Computed values

## BiBaSbB2O7 (R3, #146)
DFT-PBEsol results
average volume per atom: 14.0 Å³ per atom

## WTa5 (Cmmm, #65), (010) facet, slab thickness = 6.9 Å
EAM (force field) results
surface energy γ: 1.99 J/m^2

## GaAlPtRh2IrMn2 (I2_12_12_1, #24)
DFT-r2SCAN results
remark: doubtful: it includes the strain energy of another functional's geometry
ΔH_f: -0.76 eV/atom

## SnHgNa2Se4 (I-4, #82), (100) facet, slab thickness = 13.5 Å
DFT-HSE06 results
average nearest-neighbor distance: 2.619 Å
film thickness (nucleus to nucleus): 13.06 Å
smallest interatomic separation: 2.477 Å

## Ir2RhAl8 (Immm)
DFT-r2SCAN results
average volume per atom: 14.9 Å³ per atom

## TiZrI5Br (Cm, #8)
optB88-vdW results
remark: doubtful: the k-mesh, or the interpolation on it, may be too coarse
total magnetic moment per atom: 0.10 Bohr magnetons per atom

## Rh6SrSiAs3 (P-6m2, #187), neutral antisite As on the Rh sublattice (As_Rh) (12-fold site), 33-atom supercell, referenced to the pure elements
SevenNet-l3i5 (machine-learned potential) results
defect formation enthalpy ΔH_f: 1.49 eV

## Li2TeCl6 (P-31m, #162), two-dimensional crystal, 2L
HISS+SOC results
calculated smallest direct gap: 3.741 eV

## Ra2NaO6At (Fm-3m, #225), neutral Cu in an interstitial position (Cu_i), supercell size: 30 atoms
GAM results
calculated maximum bandgap in the neighbourhood of the Fermi energy: 2.602 eV
calculated E_gap (HOMO-LUMO): 0.000 eV

## TiCu4 (Pnma), (001) surface, 12.8 Å film
DFT-PBEsol results
surface energy γ: 2.14 J/m^2

## RhLa2 (R-3m, #166), (11-20) facet, slab thickness = 8.5 Å
DFT-HSE06 results
remark: doubtful: it includes the strain energy of another functional's geometry
surface energy γ: 0.90 J/m^2

## RhSbSe4 (C2/m), sheet, 1 layer
rVV10 results
cleavage energy: 0.44 J/m^2

## AlGaIn2Se6 (C2/c, #15), (001) facet, slab thickness = 5.3 Å
MACE-MPA-0 (machine-learned potential) results
surface energy γ: 0.12 J/m^2

## BiIn3Au9Sb2 (R3, #146)
WC results
calculated VBM–CBM gap: 0.00 eV

## Ga2In2ScN5 (R3m, #160), Si incorporated on the Ga sublattice (Si_Ga) (site 1 of 2), 1 out of 6
DFT-r2SCAN results
calculated maximum bandgap in the neighbourhood of the Fermi energy: 0.604 eV
calculated E_gap (HOMO-LUMO): 0.000 eV

## AgIrBa2N (P4/mmm, #123), B incorporated on the N sublattice (B_N), 1 out of 6
TM results
substitution energy E_sub: 2.15 eV

## GaInAs2 (Pmc2_1, #26)
MACE-MPA-0 (machine-learned potential) results
ΔH_f: -0.29 eV/atom

## L12 Rh3Nb, (311) facet, slab thickness = 3.5 Å
DFT-r2SCAN results
work function φ: 4.36 eV

## Ti3Ga2N (P4132), C substituting for N, 1 in 4
optB88-vdW results
remark: doubtful: it includes the strain energy of another functional's geometry
substitution energy E_sub: 2.56 eV

## Ir3Na3Cs6O2Cl16 (P1, #1), near configuration
optPBE-vdW results
calculated E_gap (HOMO-LUMO): 0.361 eV

## ZnNiRhHf (I-4m2, #119), (100) facet, slab thickness = 6.0 Å
TASK results
density of electronic states g(E) within roughly 0.2 eV on either side of the Fermi level: 0.649 states/eV per atom

## Rh2B (Pnma), (010) surface, 7.5 Å film
DFT-r2SCAN results
work function φ: 4.86 eV

## Au4Ta2NbZr3 (Amm2, #38)
DFT-HSE06 results
density of electronic states g(E) within roughly 0.4 eV on either side of the Fermi level: 0.623 states/eV per atom
E_mix (ref. Nb2TaAu2 and Zr2TaAu2, both I4/mmm): -0.507 meV per atom

## ZnAg2Sc (P4mm, #99), neutral antisite Sc on the Zn sublattice (Sc_Zn), supercell size: 32 atoms
DFT-PBEsol results
density of electronic states g(E) within roughly 0.4 eV on either side of the Fermi level: 0.658 states/eV per atom